According to r²SCAN+rVV10, AlN(10-10), starting from the clean surface, with 6.5 N per nm² each exchanged for 3 F (in-plane supercell area: 0.93 nm2) (remark: a rebuilt layer, which a real surface needn't reach) has a mean Bader charge before the modification (lifted surface Al bonded to 4 F of the added atoms) of 2.43 e and a mean Bader charge after the modification (lifted surface Al bonded to 4 F of the added atoms) of 2.61 e.

According to optB88-vdW//r²SCAN+rVV10, the reaction AlH3(NMe3) → AlH2(NMe3)* + H* (AlH3(NMe3) = trihydrido(trimethylamine)aluminium) on pristine Ru(0001) (1.01 nm² periodic slab model) (remark: not checked against measurements) has a reaction energy (from the separated reactants to the adsorbed products) of -3.85 eV.

According to PBEsol on r²SCAN geometries, Mn on Al's site at the antiphase boundary on (110) in RhAl [Pm-3m] (with a shift of 1/2[1-11], after sliding sideways from the ideal structure) (remark: not checked against measurements) has a segregation energy (on the site nearest the fault plane, negative if bound) of 0.230 eV and a segregation energy (on the lowest site near the fault, negative if bound) of 0.149 eV.

At the harmonic transition-state theory on RPBE//rev-vdW-DF2 level, dissociation of adsorbed CH3N into CH2N* and H* on Si-terminated Mo5Si3(110) shows a log10 of the forward rate constant in s⁻¹ (200 °C) of 1.5, a log10 of the forward rate constant in s⁻¹ (300 °C) of 3.4, a log10 of the forward rate constant in s⁻¹ (400 °C) of 4.8 and a log10 of the backward rate constant in s⁻¹ (300 °C, per site at unit coverages) of 6.3.

At the LDA on r²SCAN+rVV10 geometries level, the 180° DW on (10-10) in wurtzite-type AlP (zigzag inversion domain boundary IDB*) (remark: not checked against measurements) shows a wall energy of 207.6 mJ/m² and a barrier for the whole wall to move one step of 427.2 mJ/m².

At the r²SCAN with spin–orbit coupling + Boltzmann transport with a constant relaxation time level, NaMo6Se8 [R-3] (r²SCAN geometry) (remark: the same calculation in r2SCAN missed its lab check on Hall coefficients for a constant mean free path) shows an ordinary weak-field Hall coefficient at 295 K (negative if electron-like) (field along a) of 16.6 ×10⁻¹⁰ m³/C, an ordinary weak-field Hall coefficient at 295 K (negative if electron-like) (field along c) of 9.84 ×10⁻¹⁰ m³/C and an ordinary weak-field Hall coefficient at 295 K (negative if electron-like) (averaged over directions) of 14.3 ×10⁻¹⁰ m³/C.

According to ωB97M-V//ωB97X-D3(BJ), gaseous RhI⁺ (cation of: rhodium monoiodide) (remark: a ground state's spin is unsure) has a ground-state spin multiplicity of 4.

According to r²SCAN on r²SCAN+rVV10 geometries, a surface Zr atom (bonded to 7 O; 1.4 Å below the adsorbate-free surface's top heavy atom) beside reacted ClF3 (split into ClF (on O and Zr) and 2 × F (on Zr)) on pristine monoclinic ZrO2(-111) (θ = 0.75 nm⁻²) (remark: other products may be lower) has a Bader charge of Zr (ground state) of 2.64 e and a Bader charge of Zr (with the core hole, counting its charge) of 2.68 e.